Computed values

crystal; case; theory; remark; contribution of the assigned motion to the band [%]
α-cristobalite SiO2(101) with a single-silanol density of 4.9 nm⁻²; "band of the wag of CH2 bonded to two C (mixed with the C-C stretch of CH bonded to two C and Ru; bend of CH bonded to two C and Ru; one mode per cell) at the reacting site before the step O-Ru(EtCp)* + N2H4 → O-Ru(NHNH2)* + EtCpH (earlier: Ru(EtCp)(dmpd) binds at O-H and loses dmpd as Hdmpd; dmpd = 2,4-dimethylpentadienyl), simulation cell of 1.6 nm²"; r²SCAN+rVV10; -; 27
bare (0001)-oriented Ru; "band of the skeletal bend at C bonded to O and Ru (mixed with the skeletal bend at Ru bonded to C and 9 Ru; 4 modes per cell) at the reacting site after the step W(CO)5* → W(CO)4* + CO* (earlier: W(CO)6 dissociates at its bond to CO), simulation cell of 1.0 nm²"; r²SCAN+rVV10; the product may have lower forms; 63
β-Si3N4(0001) surface terminated with 6.0 NH2 and 6.0 NH per nm²; "band of the wag of CH2 bonded to two C (mixed with the bend of CH bonded to two C and Ru; C-C stretch of CH bonded to two C and Ru; one mode per cell) at the reacting site after the step N-H* + Ru(EtCp)(dmpd) → N-Ru(EtCp)* + Hdmpd (dmpd = 2,4-dimethylpentadienyl), simulation cell of 1.5 nm²"; r²SCAN+rVV10; the product may have lower forms; 32
amorphous InGaZnO4 surface model (OH coverage = 6.9 nm⁻²); "band of the rock of CH2 bonded to C and N (mixed with the rock of CH3 bonded to C; the lower in wavenumber of 2 such; 2 modes per cell) at the reacting site before the step O-H* + O-SiH2(NEt2)* → (O)2SiH2* + HNEt2 (earlier: SiH2(NEt2)2 binds at O-H and loses NEt2 as HNEt2), simulation cell of 1.2 nm²"; r²SCAN+rVV10; one small patch, and a learned potential made the glass; 48
hydroxylated α-Al2O3(0001), with 15.3 bridging OH per nm²; "band of the bend of CH bonded to two C (mixed with the C-C stretch of CH bonded to two C; antisymmetric deformation of CH3 bonded to C; the highest in wavenumber of 7 such; one mode per cell) at the reacting site after the step O-H* + Hf(MeCp)2Me(OMe) → O-Hf(MeCp)2(OMe)* + CH4, 1.4 nm² cell"; r²SCAN+rVV10; the product may have lower forms; 50
bare (110)-oriented Mo; "band of the bend of CH bonded to two C and Ru (mixed with the C-C stretch of CH bonded to two C and Ru; the 3rd highest in wavenumber of 6 such; 2 modes per cell) at the reacting site after the step RuCp2 → Ru(C5H5)* + C5H5*, simulation cell of 1.1 nm²"; r²SCAN+rVV10; the product may have lower forms; 77
Si0.5Ge0.5(100)-(2×1), with one H on each dimer atom; "band of the Si-Si stretch of Si bonded to three C and Si (mixed with the motion of the slab's own bonds; one mode per cell) at the reacting site after the step Si-H* + SiMe3(NMe2) → Si-SiMe3* + HNMe2, 1.2 nm² cell"; r²SCAN+rVV10; "one random arrangement of the alloy; the product may have lower forms"; 66